DFT results

r2SCAN+rVV10 run on α-cristobalite SiO₂(101) surface with a single-silanol density of 4.9 nm⁻², reaction O-H* + SiMe3(NMe2) + H2O → O-SiMe3* + HNMe2 + H2O (first ligand exchange), 1.63 nm² cell (remark: not checked against measurements) finished: coadsorption energy of the two molecules prior to reaction (negative when bound) = -1.73 eV, energy of the separated products relative to the separated reactants = -1.00 eV, energy of the adsorbed products relative to the separated reactants, before desorption = -2.05 eV, desorption energy E_des of both volatile products = 1.05 eV
HSE06-D3(BJ)//r2SCAN+rVV10 run on Si(111) with a single hydrogen atom chemisorbed on each first-layer silicon atom, etch step (*Si)SiI3 + HF(g) + H2O(g) → *SiH + H2O(g) + SiI3F(g) (HF breaking the last Si-Si back bond, with H2O as the proton's relay), 1.15 nm² cell (remark: not checked against measurements) finished: coadsorption energy E_coads of both reactant molecules (negative = bound) = -0.78 eV, ΔE_rxn with reactants and products at infinite separation = -0.29 eV, reaction energy before product desorption (relative to isolated reactants) = -1.02 eV, combined desorption energy of the two volatile products = 0.73 eV
r2SCAN+rVV10 run on amorphous Si3N4 with 4.3 NH2 and 4.3 NH per nm², etch step (*N)2SiF2 + HF(g) + NH3(g) → (*N)SiF3 + *NH + NH3(g) (HF breaking the Si-N back bond, with NH3 as the proton's relay; once the site has reacted with 1 HF), at the Si that starts bonded to F at 1.59, F at 1.61, N at 1.73 and N at 1.75 Å, whose 1.75 Å bond breaks, 1.16 nm² cell (remark: not checked against measurements; one patch of a glass that a learned potential made; one site of one small amorphous model; the surface is metastable, as it has a lower form) finished: coadsorption energy E_coads of both reactant molecules (negative = bound) = -1.27 eV